Simulation summary

GaYSi2O7 [C2] was studied in PBEsol, where its bulk modulus B_0 equals 150 GPa.